- In3RhLa8 (P6_3mc, no. 186): r²SCAN nearest neighbours (La–Rh) 2.90 Å, nearest neighbours (La–In) 3.27 Å, nearest neighbours (La–La) 3.38 Å
- Bi3Se4 (Cmmm): r²SCAN+rVV10 nearest neighbours (Bi–Se) 2.92 Å
- ULiCsSe3 (Cmcm, no. 63): r²SCAN+rVV10 nearest neighbours (Li–Se) 2.53 Å, nearest neighbours (U–Se) 2.85 Å, nearest neighbours (Cs–Se) 3.62 Å
- Na5Rb2O2Cl3 (I4/mmm, no. 139): r²SCAN nearest neighbours (Na–O) 2.23 Å, nearest neighbours (Rb–O) 2.68 Å, nearest neighbours (Na–Cl) 3.17 Å
- Sn2CaS3 (I4/mmm, no. 139): r²SCAN nearest neighbours (Ca–S) 2.83 Å, nearest neighbours (Sn–S) 2.86 Å
- Mg12Ba2Ge7 (P-3, no. 147): r²SCAN nearest neighbours (Mg–Ge) 2.67 Å, nearest neighbours (Ba–Ge) 3.47 Å
- Fe5Zr3P4 (Pm, no. 6): r²SCAN nearest neighbours (Fe–P) 2.21 Å, nearest neighbours (Zr–P) 2.63 Å
- Y4AsTeSe2 (P2/m, no. 10): r²SCAN+rVV10 nearest neighbours (Y–Se) 2.82 Å, nearest neighbours (Y–As) 2.85 Å, nearest neighbours (Y–Te) 3.04 Å
- Pd8Cr2As (Immm, no. 71): r²SCAN nearest neighbours (Pd–As) 2.37 Å, nearest neighbours (Pd–Pd) 2.69 Å, nearest neighbours (Cr–Pd) 2.70 Å
- MgRhGa (P-6m2): r²SCAN nearest neighbours (Rh–Ga) 2.45 Å, nearest neighbours (Mg–Rh) 2.88 Å
- Sn2AuNi (P-3m1, no. 164): r²SCAN nearest neighbours (Ni–Sn) 2.63 Å, nearest neighbours (Ni–Au) 2.65 Å
- Zr3RhS6 (R-3, no. 148): r²SCAN nearest neighbours (Rh–S) 2.47 Å, nearest neighbours (Zr–S) 2.55 Å